First-principles data

- am-InGaZnO₄, O atom (bonded to 1 In, 1 Ga and 2 Zn; to 1 Ga and 2 Zn without the defect; 2.83 Å from the defect) at interstitial H (charge -1; as H on metal; nearest metals In at 1.8 Å, Zn at 2.0 Å, In at 2.2 Å, In at 2.7 Å and Zn at 2.8 Å): DFT-r2SCAN (remark: such values missed their lab check; a learned potential made the glass; usually not the lowest form at this charge) NQCC C_Q for ¹⁷O 3.39 MHz, quadrupolar asymmetry 0.40
- α-cristobalite SiO₂(101) with single silanols (one OH per surface Si) at 4.9 per nm², reaction O-Sn(NMe2)3* → O-Sn(NMe2)(NMeCH2)* + HNMe2 (hydrogen transfer between ligands; following O-H* + Sn(NMe2)4 → O-Sn(NMe2)3* + HNMe2; the grafted Sn is bonded to one O of the surface), 1.63 nm² slab cell: RPBE//r2SCAN+rVV10 (remark: not checked against measurements; other bonds change too) energy of reaction to the separated products -0.65 eV, E_rxn, adsorbed final state, no desorption 0.23 eV, energy of desorption of the gaseous product -0.88 eV
- Si(100)(2×1) with 0.5 ML OH and 0.5 ML H paired on each dimer, with OH confined to one side of the row, surface Si atom (bonded to O and 2 Si, and to Cl of the adsorbate; 1.5 Å below the adsorbate-free surface's top heavy atom) beside reacted Cl2 (split into 2 × Cl (on Si)), 0.85 nm⁻² coverage: r2SCAN ΔSCF on r2SCAN+rVV10 geometries (remark: other products may be lower) silicon 2p3/2 ionisation energy referred to the adsorbate-free surface's vacuum level after calibration against a single measured line 105.42 eV, XPS chemical shift of Si 2p3/2 from the substrate component 1.85 eV, initial-state component of the Si 2p3/2 binding energy shift with respect to the substrate line 1.21 eV, screening component of the substrate-referenced silicon 2p3/2 binding-energy shift 0.64 eV
- NH₂ on an initially clean (110) surface of RuAl, molecular adsorption, coverage 1.00 nm⁻²: r2SCAN+rVV10 deformation energy of the surface 0.30 eV, adsorbate preparation energy 0.02 eV, interaction energy of the deformed adsorbate and surface -3.53 eV, nonlocal dispersion component of E_ads -0.14 eV, zero-point vibrational energy difference upon adsorption 0.20 eV, ω_max of the adsorbate (harmonic) 3521 cm^-1